Simulation summary

Li2TiF6 (space group P-31m) was studied in DD-r2SCANH, where its computed band gap equals 9.91 eV.
Within vdW-DF-cx, SnCs2O2 (space group P21/m, #11) is found to have a formation energy of -1.47 eV/atom.
Within PBEsol, GaAs: GaAs with 3 As added, in charge state −1, structure d60227 is found to have an energy from the start of 0.22 eV.
The (0001) surface of Na2Ce2RhAs3 (space group P63/mmc) was studied in r2SCAN+rVV10, where its ionization energy equals 2.19 eV.